Simulation summary

Within r2SCAN+D3(BJ), a LaYO<sub>4</sub>(010) slab in Cm (film thickness 5.9 Å) is found to have a VBM depth below vacuum of 3.89 eV.

Within DFT-r2SCAN, the (110) facet of perite (PbBiO<sub>2</sub>Cl) (film thickness 20.4 Å) is found to have a VBM depth below vacuum of 5.57 eV.

Within DFT-r2SCAN, a two-dimensional structure of In<sub>7</sub>GaSe<sub>5</sub>S<sub>3</sub> (remark: doubtful) is found to have a VBM depth below vacuum of 6.22 eV.

a K<sub>2</sub>OsBr<sub>6</sub>(110) slab in C2/m (film thickness 17.6 Å) was studied in DFT-HSE06, where its VBM depth below vacuum equals 6.16 eV.

a Ge<sub>6</sub>TeSe<sub>5</sub>(010) slab in Cm (film thickness 11.9 Å) was studied in DFT-r2SCAN, where its VBM depth below vacuum equals 5.13 eV.

an ordered Mg<sub>0.5</sub>Cd<sub>0.5</sub>Te(11-20) slab in R3m (film thickness 11.4 Å) was studied in DFT-PBEsol, where its VBM depth below vacuum equals 5.49 eV.

Within r2SCAN+D3(BJ), a Na<sub>3</sub>BrI<sub>2</sub>(110) slab in I4/mmm (film thickness 15.7 Å) is found to have a VBM depth below vacuum of 6.35 eV.

Within HSEsol, a KScRu<sub>2</sub>O<sub>6</sub>(100) slab in Imm2 (film thickness 5.6 Å) (remark: doubtful: this k-mesh is coarse for a metal) is found to have a VBM depth below vacuum of 4.71 eV.

an α-UO<sub>3</sub>(10-10) slab in P-3m1 (film thickness 13.0 Å) was studied in DFT-r2SCAN, where its VBM depth below vacuum equals 7.71 eV.

The (001) surface of SrScAgTe3 in P21/m (9.5 Å film) was studied in DFT-r2SCAN, where its VBM depth below vacuum equals 5.26 eV.

Within DFT-r2SCAN, a MgCdZnTe<sub>3</sub>(010) slab in Imm2 (film thickness 4.5 Å) is found to have a VBM depth below vacuum of 5.77 eV.

a Ba<sub>2</sub>PdPH(100) slab in P2<sub>1</sub>/m (film thickness 13.0 Å) was studied in mTASK, where its VBM depth below vacuum equals 0.51 eV.